Calculated properties

When Al$_2$NiCo [P4/mmm] is calculated with MACE-MPA-0 (machine-learned potential), the formation energy is -0.6 eV per atom.
We ran LDA on MnSrSO$_2$ [P4/mmm] and found that its formation energy is -1.9 eV per atom.
When In$_5$CuSe$_8$ [F$\bar{4}$3m] is calculated with TPSS (remark: doubtful: it includes the strain energy of another functional's geometry), the formation energy is -0.5 eV per atom.
We ran r2SCAN+SOC on an isolated sheet of CuC$_2$N$_2$S$_2$ (remark: doubtful: it includes the strain energy of another functional's geometry) and found that its formation energy is 0.2 eV per atom.
When Cd$_4$CuAs$_3$ [P$\bar{6}$m2] is calculated with PBE, the formation energy is 0.1 eV per atom.
We ran PET-OMat-S (machine-learned potential) on AlScB$_2$N$_4$ [P3m1] and found that its formation energy is -0.9 eV per atom.
We ran SevenNet-0 (machine-learned potential) on Al$_3$GaAs$_2$Sb$_2$ [P3m1] and found that its formation energy is -0.3 eV per atom.
When Ti$_3$HfSi$_2$Ge$_2$ [Pmmm] is calculated with BLYP, the formation energy is -0.3 eV per atom.
We ran PBE on Pb$_2$Cs$_2$Cl$_3$I$_3$ [Pmm2] and found that its formation energy is -1.3 eV per atom.
When MoCr$_3$O$_{12}$ [P4mm] is calculated with PBE, the formation energy is -1.5 eV per atom.
We ran PBE+D3(BJ) on Sn$_2$CO$_2$ [I$\bar{4}$m2] and found that its formation energy is -0.5 eV per atom.
When germanium selenide [Ibam] is calculated with SCAN (remark: doubtful: it includes the strain energy of another functional's geometry), the formation energy is -0.1 eV per atom. In experiments on GeSe (Pnma), the formation enthalpy is -50.3 kJ/mol, or -0.261 eV/atom (298.15 K, fluorine combustion calorimetry).